Y3Sc2InN6 (space group P2/m, No. 10), v(Sc)^{0} center, 24-atom simulation cell by DFT-LDA (remark: doubtful: the moment doesn't fit the electron count, so bands are partly filled on this k-mesh) → total spin magnetic moment of the cell 2.228 μ_B, largest on-site spin moment 0.325 μ_B
ordered Sn0.75Ge0.25O2 (space group Immm, No. 71), v(Sn)^{0} center (site 2 of 2), 24-atom simulation cell by PBE+D3 → total spin magnetic moment of the cell 4 μ_B, largest on-site spin moment 0.644 μ_B
TiSn2Se6 (space group P-3m1), In substituting for Sn, 1 in 8 by DFT-LDA (remark: doubtful) → total spin magnetic moment of the cell 0.000 μ_B, largest on-site spin moment 0.000 μ_B
Al3P2As (space group P3m1, No. 156), Cu(i)^{0} center, 24-atom simulation cell by DFT (r2SCAN) (remark: doubtful) → total spin magnetic moment of the cell 0.220 μ_B, largest on-site spin moment 0.018 μ_B
Ta2O5 (space group Pbam), Zr substituting for Ta, 1 in 8 by DFT (r2SCAN) → total spin magnetic moment of the cell 1.001 μ_B, largest on-site spin moment 0.181 μ_B
alpha-Ga2O3, v(Ga)^{0} center, 40-atom simulation cell by WC → total spin magnetic moment of the cell 3 μ_B, largest on-site spin moment 0.433 μ_B
LaBiAl2O6 (space group I-42m, No. 121), v(La)^{0} center, 40-atom simulation cell by DFT (PBEsol) (remark: doubtful: the moment doesn't fit the electron count, so bands are partly filled on this k-mesh) → total spin magnetic moment of the cell 2.854 μ_B, largest on-site spin moment 0.154 μ_B
NaBiAsBr (space group R3m, No. 160), v(Bi)^{0} center, 28-atom simulation cell by DFT-LDA (remark: doubtful) → total spin magnetic moment of the cell 0.000 μ_B, largest on-site spin moment 0.000 μ_B
ilmenite-type LiAsO3, N(O) center, 1 out of 24 by DFT (r2SCAN) → total spin magnetic moment of the cell 1 μ_B, largest on-site spin moment 0.614 μ_B
zinc-blende Si0.5Ge0.5, v(Ge)^{0} center, 54-atom simulation cell by optB88-vdW (remark: doubtful) → total spin magnetic moment of the cell 0.191 μ_B, largest on-site spin moment 0.027 μ_B
HfZrSi2O8 (space group I-4m2, No. 119), v(Si)^{0} center (site 2 of 2), 36-atom simulation cell by DFT (PBEsol) → total spin magnetic moment of the cell 4 μ_B, largest on-site spin moment 0.694 μ_B
ordered Ga0.625Al0.375Se (space group P3m1, No. 156), Cd(Al) center (site 2 of 3), with 8.33% cadmium by PBE+D3(BJ) (remark: doubtful: the moment doesn't fit the electron count, so bands are partly filled on this k-mesh) → total spin magnetic moment of the cell 0.556 μ_B, largest on-site spin moment 0.030 μ_B
CsAgBr2 (space group P21/m, No. 11), S(Br) center (4-fold site), 1 out of 16 by LAK → total spin magnetic moment of the cell 1 μ_B, largest on-site spin moment 0.205 μ_B
ordered Cs0.5K0.5Br (space group R-3m, No. 166), v(K)^{0} center, 28-atom simulation cell by PBE+D3 → total spin magnetic moment of the cell 1 μ_B, largest on-site spin moment 0.126 μ_B
anatase TiO2 (space group I41/amd, No. 141), v(O)^{0} center, 30-atom simulation cell by vdW-DF (remark: doubtful: the moment doesn't fit the electron count, so bands are partly filled on this k-mesh) → total spin magnetic moment of the cell 0.581 μ_B, largest on-site spin moment 0.081 μ_B
Mg2GeSiO6 (space group R3, No. 146), Mg(Ge)^{0} center, 40-atom simulation cell by optB88-vdW → total spin magnetic moment of the cell 1.999 μ_B, largest on-site spin moment 0.160 μ_B
ordered In0.5Ga0.5N (space group P3m1, No. 156), v(Ga)^{0} center, biaxial ε∥ = -1%, (0001) plane in the ordered lattice's basis, cell size 36 atoms by DFT (PBE) (remark: doubtful: the moment doesn't fit the electron count, so bands are partly filled on this k-mesh) → total spin magnetic moment of the cell 2.779 μ_B, largest on-site spin moment 0.430 μ_B
calcite-type FeBO3, Zn(Fe) center, 1 out of 8 by DFT (PBE) → total spin magnetic moment of the cell 4 μ_B, largest on-site spin moment 3.733 μ_B
C, P(C) center in a sheet, 1 out of 32 by DFT (r2SCAN) → total spin magnetic moment of the cell 1 μ_B, largest on-site spin moment 0.122 μ_B
LiNbO2 (space group P63/mmc, No. 194), F(O) center, 1 out of 16 by DFT (r2SCAN) (remark: doubtful) → total spin magnetic moment of the cell 0.125 μ_B, largest on-site spin moment 0.018 μ_B
Al4SnO8 (space group C2/m, No. 12), N(O) center (next to 4 Al), 1 out of 24 by PBE+D3(BJ) → total spin magnetic moment of the cell 1 μ_B, largest on-site spin moment 0.426 μ_B
Y2TaNbO8 (space group C2, No. 5), Nb(i)^{0} center, 24-atom simulation cell by DFT (PBE) → total spin magnetic moment of the cell 1 μ_B, largest on-site spin moment 0.509 μ_B
H4PF (space group P63mc, No. 186), v(H)^{0} center (next to 1 P), 36-atom simulation cell by DFT (PBEsol) → total spin magnetic moment of the cell 1 μ_B, largest on-site spin moment 0.100 μ_B
ScCu2InO4 (space group P-3m1, No. 164), v(In)^{0} center, 32-atom simulation cell by DFT (PBEsol) → total spin magnetic moment of the cell 3 μ_B, largest on-site spin moment 0.220 μ_B
hexagonal BaTiO3 (space group P63/mmc), neutral Ti vacancy (site 2 of 2), 30-atom cell by DFT (PBE) (remark: doubtful) → total spin magnetic moment of the cell 3.999 μ_B, largest on-site spin moment 0.313 μ_B
InAl2P2As (space group P3m1, No. 156), Si(As) center, 1 out of 9 by hybrid DFT (HSE06) (remark: doubtful) → total spin magnetic moment of the cell 1 μ_B
α-LiFeO2-type LiInO2, Hg(In) center, 1 out of 8 by DFT (r2SCAN) → total spin magnetic moment of the cell 1 μ_B, largest on-site spin moment 0.164 μ_B
wurtzite BeO, v(Be)^{0} center, 36-atom simulation cell by DFT (PBEsol) → total spin magnetic moment of the cell 2 μ_B, largest on-site spin moment 0.289 μ_B
ordered Ge0.25Si0.75O2 (space group P2/m, No. 10), v(Si)^{0} center (site 1 of 2), 48-atom simulation cell by DFT (PBE) (remark: doubtful: the moment doesn't fit the electron count, so bands are partly filled on this k-mesh) → total spin magnetic moment of the cell 3.023 μ_B, largest on-site spin moment 0.368 μ_B
InGa3Te2Se2 (space group P3m1, No. 156), Hg(Ga) center (next to 1 Ga and 3 Se), 1 out of 12 by revPBE+D3(BJ) (remark: doubtful: the moment doesn't fit the electron count, so bands are partly filled on this k-mesh) → total spin magnetic moment of the cell 0.554 μ_B, largest on-site spin moment 0.033 μ_B
ordered Mg0.75Zn0.25O (space group Pm-3m, No. 221), Cu(Mg) center, 1 out of 12 by DFT (PBEsol) → total spin magnetic moment of the cell 1 μ_B, largest on-site spin moment 0.605 μ_B
beta-Li3PO4 (space group Pmn21, No. 31), v(Li)^{0} center (site 1 of 2), 32-atom simulation cell by DFT (r2SCAN) → total spin magnetic moment of the cell 1 μ_B, largest on-site spin moment 0.096 μ_B